Simulation summary

α-cristobalite SiO2(101) with 4.9 single silanols per nm², reaction O-Ta(NMe2)4* + OH → O-Ta(NMe2)3(OH)* + NMe2 (ligand's substitution by a radical; following O-H* + Ta(NMe2)5 → O-Ta(NMe2)4* + HNMe2; the grafted Ta is bonded to one O of the surface), 1.63 nm² cell
functional: HSE06-D3(BJ)//r2SCAN+rVV10
remark: not checked against measurements; an electron probably moves on adsorption; the surface has already gained unpaired spins
precursor-state adsorption energy before reaction (negative = bound): -2.62 eV